Simulation summary

| Compound | Symmetry | System | Theory | Remark | Result |
|---|---|---|---|---|---|
| low-density a-InGaZnO$_4$ model with ρ = 5.24 g·cm⁻³ | - | Ga atom (bonded to 5 O; 3.90 Å from the defect) at an O vacancy (charge +2; the missing O was bonded to 2 In and 2 Zn; nearest metals In at 2.4 Å, Zn at 2.4 Å, Zn at 2.5 Å, In at 2.7 Å and Ga at 3.4 Å) | HSE06 on r2SCAN geometries | such values missed their lab check; a learned potential made the glass | nuclear quadrupole coupling constant C_Q of ⁷¹Ga -9.7 MHz |
| cubic carbon | Fd$\bar{3}$m, no. 227 | interstitial N, charge +1, C2 but nearly C2v symmetry, local vibrational mode: the 3rd highest of 3 | PBEsol at r2SCAN's lattice | - | harmonic wavenumber 1413 1/cm |
| O-precovered Mo(110) (θ = 0.5 ML, threefold hollows, 2×1 structure) | - | reaction Ru(dmbd)(CO)3 → C9H9O3Ru* + H* (by C-H scission, on the surface's metal atoms; Ru(dmbd)(CO)3 = tricarbonyl(2,3-dimethylbutadiene)ruthenium), 1.12 nm² cell | r2SCAN+rVV10 | not checked against measurements | reaction energy with the products still adsorbed, referenced to the separated reactants -0.96 eV |
| dissociation of BOC(CH$_3$)(CHC(CH$_3$)(O))* into acac* and B* on Rh(111) | - | acac: acetylacetonate | harmonic transition-state theory on rev-vdW-DF2 | this method missed its lab check on barriers; a much lower path may exist | log10(k$_f$/s⁻¹) at 200 °C -3.5; log10(k$_f$/s⁻¹) at 300 °C -0.6; log10(k$_f$/s⁻¹) at 400 °C 1.4; log10 of the backward rate constant in site⁻¹ s⁻¹ at 300 °C and unit coverages 8.1 |
| Ru(C$_6$H$_6$) + HCl → RuH(C$_6$H$_6$)Cl (gas phase, oxidative addition) | - | - | ωB97M-V//ωB97X-D3(BJ) (ωB97X-V for some structures) | this method missed its lab check on transition metals' reaction enthalpies | heat of reaction ΔH at 298 K -218.2 kJ mol⁻¹; reaction Gibbs energy Δ$_r$G at 100 °C and 1 bar -168.6 kJ mol⁻¹; reaction Gibbs energy Δ$_r$G at 200 °C and 1 bar -154.7 kJ mol⁻¹; reaction Gibbs energy Δ$_r$G at 300 °C and 1 bar -140.7 kJ mol⁻¹; reaction Gibbs energy Δ$_r$G at 400 °C and 1 bar -126.8 kJ mol⁻¹ |
| cation–anion co-doped tetragonal HfO$_2$ (P42/nmc) with V on 3.12% of cation sites and N on 1.56% of anion sites | - | stress-free, one quasi-random Hf31VO63N cell | r2SCAN+rVV10 | the tetragonal cell is distorted, and is tetragonal only on average | V per cation 33.23 Å³ |
| m-hafnium oxide | - | Cr substituting for Hf | r2SCAN with HSE06 band edges | this method missed its lab check on levels | ZPL (e⁻ capture at q = 0) 3.89 eV; Franck–Condon shift for electron capture at charge 0 1.07 eV; average vibrational quantum for electron capture by a centre of charge 0 75 meV; lower bound on the Huang–Rhys factor S for electron capture in charge state 0 14.3; classical energy barrier to non-radiative electron capture by the defect in charge state 0 1.86 eV; photoluminescence linewidth at 300 K for recombination of a conduction-band electron with the defect in charge state 0 0.70 eV |
| ZrB2 | P6/mmm | dissolved Ru, rich limits set by the pure elements or spontaneous vacancies, ignoring other compounds | DFT (r2SCAN) | not checked against measurements; may not be converged with the cell's size; this route is in doubt | equilibrium E$_a$ for interstitial diffusion from the ground-state site, Zr-rich 7.04 eV; equilibrium E$_a$ for interstitial diffusion from the ground-state site, B-rich 9.69 eV |